Calculated properties

At the r2SCAN with HSE06 band edges level, selenium substituting for oxygen in tetragonal lead titanate (Wyckoff 1b site, 1-fold coordinated by Ti, mean neighbour distance 1.76 Å) (remark: an unsure finite-size correction; such peaks were too low in GaN) shows an emission peak if radiative (electron capture at charge +6) of 1.76 eV.
According to r2SCAN with HSE06 band edges, interstitial cobalt in zircon-type ZrSiO$_4$ (remark: a lower state may be missing; such peaks were too low in GaN) has an emission peak if radiative (electron capture at charge +2) of 2.63 eV.